DFT results

MgTi3Co4 in R-3m was studied in r2SCAN+rVV10 (remark: doubtful), where its density of electronic states g(E) within roughly 0.4 eV on either side of the Fermi level equals 0.379 states/eV per atom, its degree of spin polarisation around EF equals 66.45 % and its largest on-site spin moment equals 1.178 μB.
An iron atom occupying a cobalt lattice site (Fe_Co) in RhCoAl2 in Fm-3m, #225 (1 in 8) was studied in mBEEF, where its density of electronic states g(E) within roughly 0.4 eV on either side of the Fermi level equals 0.296 states/eV per atom.
A fluorine atom occupying an oxygen lattice site (F_O) (3-fold site) in CaPt2AuO6 in C2/m, #12 (1 in 18) was studied in PBEsol, where its density of electronic states g(E) within roughly 0.4 eV on either side of the Fermi level equals 0.302 states/eV per atom.
Within PBEsol, a gadolinium atom occupying a niobium lattice site (Gd_Nb) in cubic perovskite BaNbO3 in Pm-3m, #221 (1 in 7) is found to have a density of electronic states g(E) within roughly 0.4 eV on either side of the Fermi level of 0.223 states/eV per atom, a degree of spin polarisation around EF of -1.35 %, a net spin magnetization integrated over the cell of 6.949 μB and a largest on-site spin moment of 6.799 μB.